First-principles data

[PBEsol on HSE06 geometries] wurtzite AlN (P63mc, no. 186), substitutional germanium impurity at the aluminum site complexed with a substitutional magnesium impurity at the aluminum site, charge +1, spin 1/2, about Cs symmetry, nucleus: Al with 4 N at 1.87 to 1.91 Å, 1.91 Å from the atom with the most spin, mean of 2 alike (remark: the isotropic part lacks core polarization): a_iso(²⁷Al) = -15.3 MHz, axial part b of the aluminum-27 hyperfine interaction (A∥ = A_iso + 2b) = 0.47 MHz
[PBEsol on HSE06 geometries] α-Al2O3, substitutional carbon impurity at the aluminum site complexed with a substitutional carbon impurity at the aluminum site, charge +3, spin 1/2, about C1 symmetry, nucleus: Al with 6 O at 1.83 to 2.00 Å, 1.89 Å from the atom with the most spin (remark: the isotropic part lacks core polarization): a_iso(²⁷Al) = -17.4 MHz, axial part b of the aluminum-27 hyperfine interaction (A∥ = A_iso + 2b) = 0.53 MHz